Calculated properties

In2Al2PAs3 in R3m was studied in B1WC, where its calculated bandgap equals 1.65 eV. CdY4Se7 in Cm was studied in evGW0@PBEsol, where its calculated bandgap equals 1.66 eV. In2CN2O2 in P63/mmc was studied in HSE, where its calculated bandgap equals 3.31 eV. Within WC, Mg2ZnS3 in P-3m1 (in the unit cell of Mg2ZnSe3) is found to have a calculated bandgap of 1.31 eV. AuBiO4 in I-4 was studied in r²SCAN (remark: doubtful: two programs disagree under PBEsol), where its calculated bandgap equals 0.53 eV. Mg3Hf4Zr2 in P-1 (at 4 GPa) was studied in SG4, where its calculated bandgap equals 0.00 eV. ordered Mg0.5Zn0.5I in P63/mmc was studied in HSE, where its calculated bandgap equals 2.55 eV. cubic perovskite cesium lead chloride was studied in HSE, where its calculated bandgap equals 2.84 eV.